At the MS1 level, a (100)-cut slab of intermetallic CrRh3 (about 8 Å thick) shows a density of states within about 0.2 eV of the Fermi energy of 1.278 states/eV per atom, a spin polarisation in the vicinity of the Fermi level of 29.57 % and a largest on-site spin moment of 3.216 Bohr magnetons.

According to HSE06 hybrid DFT, a (11-20)-cut slab of lanthanum gold germanide (LaAuGe) (about 9 Å thick (on the ordered crystal's own axes)) has a density of states within about 0.2 eV of the Fermi energy of 0.465 states/eV per atom.

According to DFT (PBEsol), a (010) slab of intermetallic Sr4Cu2Al3 [C2/m, no. 12] (6.0 Å film) has a density of states within about 0.2 eV of the Fermi energy of 0.746 states/eV per atom.

According to r2SCAN+SOC, a (0001) slab of intermetallic Pd3Cu [P63/mmc, no. 194] (4.4 Å film) (remark: doubtful) has a density of states within about 0.2 eV of the Fermi energy of 1.262 states/eV per atom.

According to WC, a (110) film of TaCuZn2 (about 8 Å thick, with Co for the outermost Cu) has a density of states within about 0.2 eV of the Fermi energy of 0.720 states/eV per atom, a spin polarisation in the vicinity of the Fermi level of -33.72 % and a largest on-site spin moment of 1.274 Bohr magnetons.

At the GAM level, a (110) slab of chromium nitride (Cr4N) [Fdd2, no. 43] (9.4 Å film) shows a density of states within about 0.2 eV of the Fermi energy of 1.038 states/eV per atom.

According to HSE06 hybrid DFT, a (101) slab of intermetallic W5RuPt4 [P4/mmm, no. 123] (10.8 Å film) has a density of states within about 0.2 eV of the Fermi energy of 0.671 states/eV per atom.

At the mTASK level, a (11-20) slab of palladium aluminum silicide (PdAl4Si) [R-3m, no. 166] (6.3 Å film) (remark: doubtful) shows a density of states within about 0.2 eV of the Fermi energy of 0.293 states/eV per atom.

At the DFT (PBEsol) level, a (11-20) slab of intermetallic Mn2Fe5Co [R3m, no. 160] (4.8 Å film) (remark: doubtful) shows a density of states within about 0.2 eV of the Fermi energy of 1.155 states/eV per atom, a spin polarisation in the vicinity of the Fermi level of -27.21 % and a largest on-site spin moment of 3.366 Bohr magnetons.

According to r2SCAN meta-GGA, intermetallic ThPtAl [P-62m, no. 189] has a density of states within about 0.2 eV of the Fermi energy of 0.401 states/eV per atom.

At the WC level, the (10-10) surface of Y2SnC [P63/mmc] (9.3 Å film) shows a density of states within about 0.2 eV of the Fermi energy of 0.431 states/eV per atom.

According to HSE06 hybrid DFT, the (100) surface of Ti2C [Pnma] (9.9 Å film) has a density of states within about 0.2 eV of the Fermi energy of 0.635 states/eV per atom.